Computed values

TaH (tantalum monohydride) [Cccm, no. 66] by r2SCAN meta-GGA -> average Bader charge of Ta 0.74 e, average Bader charge of H -0.74 e
IrCo3 [P-6m2, no. 187] by r2SCAN meta-GGA -> average Bader charge of Co 0.13 e, average Bader charge of Ir -0.40 e